Simulation summary

a collision-limit estimate on ωB97M(2)//PBE0-D3(BJ) with Lindemann falloff run on gas-phase reaction Al(N(CH3)2)2(iPr-amd) → Al(N(CH3)2)(iPr-amd) + N(CH3)2, iPr-amd: N,N'-diisopropylacetamidinate (remark: not checked against measurements) finished: upper bound on the rate constant as log10(k/s⁻¹), 300 °C, 100 Pa N₂ = -16.1
a collision-limit estimate on CCSD(T)//PBE0-D3(BJ) with Lindemann falloff run on the gas-phase reaction Rh(C2H4)2(acac) → Rh(C2H4)2 + acac, acac: acetylacetonate (remark: not checked against measurements) finished: upper bound on the rate constant as log10(k/s⁻¹), 300 °C, 100 Pa N₂ = -13.3
transition-state theory on CCSD(T)//PBE0-D3(BJ) with Lindemann falloff run on gas-phase reaction Al(MeCp)I2 → AlHI2 + cyclo[C(CH2)CHCHCHCH] (remark: the same calculation in ωB97M-V missed its lab check on main-group rates; a bond opens before this saddle, over an unknown barrier) finished: upper bound on the rate constant as log10(k/s⁻¹), 300 °C, 100 Pa N₂ = -6.3
a collision-limit estimate on PBE0-D3(BJ) with Lindemann falloff run on gas-phase reaction NbI4 → NbI3 + I (remark: not checked against measurements) finished: upper bound on the rate constant as log10(k/s⁻¹), 300 °C, 100 Pa N₂ = -9.0